DFT results

r²SCAN+U gives Cu₂BaO₄ (space group Fmmm) a net spin moment of 0.00 Bohr magnetons per atom. DFT (LDA) gives Sn₄Ni₉Te₈ (space group P6₃/mmc) a net spin moment of 0.00 Bohr magnetons per atom. DFT-HSE06 predicts that SbB₃O₆ (space group R32) has a net spin moment of 0.00 Bohr magnetons per atom. DFT-r2SCAN predicts that ScNiGa5 (space group P4/mmm) has a net spin moment of 0.00 Bohr magnetons per atom. DFT-r2SCAN gives K₃AgMg₄(PO₄)₄·4H₂O (space group P1) a net spin moment of 0.00 Bohr magnetons per atom. DFT-r2SCAN predicts that Hf2Ta5W2N10 (space group Pmm2) has a net spin moment of 0.00 Bohr magnetons per atom. HSE06+D3 predicts that LuTlSe₂ (space group R3̄m) has a net spin moment of 0.00 Bohr magnetons per atom. r²SCAN+U predicts that GaFeSr₃O₆ (space group Cmcm) has a net spin moment of 0.00 Bohr magnetons per atom. r²SCAN+rVV10 predicts that chalcopyrite CuBSe₂ (space group I4̄2d) has a net spin moment of 0.00 Bohr magnetons per atom. DFT-r2SCAN predicts that OsW₈Si₁₈ (space group I4/mmm) has a net spin moment of 0.00 Bohr magnetons per atom. DFT-r2SCAN gives MoTi₂B₄C (space group R3̄m) a net spin moment of 0.00 Bohr magnetons per atom. DFT-r2SCAN predicts that ZrGa (space group Cmcm) has a net spin moment of 0.00 Bohr magnetons per atom. r²SCAN+rVV10 predicts that ScTlTe₂ (space group R3̄m) has a net spin moment of 0.00 Bohr magnetons per atom. DFT-r2SCAN predicts that Nb₃₅MgN₁₈ (space group Cm) has a net spin moment of 0.00 Bohr magnetons per atom. DFT-PBEsol predicts that Mg3V2O8 (space group Cmce) has a net spin moment of 0.00 Bohr magnetons per atom. DFT-r2SCAN gives Pt₂Dy₂O₇ (space group Fd3̄m) (remark: 4f moments left out) a net spin moment of 0.00 Bohr magnetons per atom.